Computed values

tetragonal RaAgSF [P4/nmm], (100) surface, 8.6 Å film
functional: HISS+SOC
electron affinity χ: 2.08 eV

SrHOI [Pnma], (010) surface, 6.3 Å film
functional: r²SCAN+D3(BJ)
electron affinity χ: 1.50 eV

rhombohedral Na5HCl4 [R-3m], (11-20) surface, 5.8 Å film
functional: HSE
electron affinity χ: 1.49 eV

LaAuO3 [P21/m], (100) surface, 11.4 Å film
functional: r²SCAN+rVV10
electron affinity χ: 2.38 eV

monoclinic CaMnCl6 [C2], nanosheet, 1 layer
functional: HSE
electron affinity χ: 6.12 eV

tetragonal Y3PSb2 [I4/mmm], (100) surface, 4.2 Å film
functional: r²SCAN
electron affinity χ: 3.53 eV

MnO2 [I4/m], (110) surface, 20.6 Å film
functional: r²SCAN
remark: not the ground state
electron affinity χ: 7.13 eV
experiment: MnO2 (β, P42/mnm): electron affinity 5.29 eV (pyrolytic, n-type, high vacuum after heat treatment)

monoclinic InGaNAs [Cm], (010) surface, 7.4 Å film
functional: rev-vdW-DF2
electron affinity χ: 4.52 eV